DFT results

With DFT (r2SCAN), we obtain for Co3Ni8 (C2/m) a density of 9.25 g/cm³, an energy above competing phases of 10 meV/atom, a cohesive energy of 4.65 eV/atom and a states at Fermi level of 0.83 per eV per atom. With DFT (r2SCAN), we obtain for SrNiAl4 (Pmma) a density of 3.70 g/cm³, an energy above competing phases of 15 meV/atom, a cohesive energy of 3.89 eV/atom and a states at Fermi level of 0.27 per eV per atom. With DFT (r2SCAN), we obtain for monoclinic SrNb2O6 a density of 5.14 g/cm³, an energy above competing phases of -32 meV/atom and a cohesive energy of 6.65 eV/atom. As measured, SrNb2O6 (P21/c) has a density of 5.11 g/cm³ (monoclinic, 298 K). With DFT (r2SCAN), we obtain for Mg3Ag3Ga8 (Immm) a density of 6.35 g/cm³, an energy above competing phases of 23 meV/atom, a cohesive energy of 2.69 eV/atom and a states at Fermi level of 0.20 per eV per atom.